DFT results

Calculations on Li6Mg3CrGe2O12 [P1] with r2SCAN+U yield a bulk modulus K of 85 GPa.
Calculations on NaCa2GdFe4Ti8O24 [Pm] with r2SCAN+U yield a bulk modulus K of 171 GPa.
With r2SCAN+rVV10, we obtain for TlNbI2Br4 [P1] a bulk modulus K of 12 GPa.
Calculations on CsNi2CoO6 [P-31m] with r2SCAN+U yield a bulk modulus K of 73 GPa.
With r2SCAN meta-GGA, we obtain for NaBiSe2 [R-3m] a bulk modulus K of 38 GPa.
With r2SCAN meta-GGA, we obtain for ZnB4N4 [P-3m1] a bulk modulus K of 114 GPa.
With r2SCAN meta-GGA, we obtain for SrHgB2O5 [P-1] a bulk modulus K of 55 GPa.
Calculations on Mg6Si4C4O7 [P-3m1] with DFT (PBEsol) yield a bulk modulus K of 178 GPa.
With r2SCAN meta-GGA, we obtain for TiNb2O6 [P4_2/mnm] a bulk modulus K of 246 GPa.
Calculations on Ti2VWC4 [P2/m] with r2SCAN meta-GGA yield a bulk modulus K of 308 GPa.
With r2SCAN meta-GGA, we obtain for BeGeP2 [Pna2_1] a bulk modulus K of 91 GPa.
With r2SCAN+U, we obtain for Ni2Cr2Ti2O9 [P-3c1] a bulk modulus K of 224 GPa.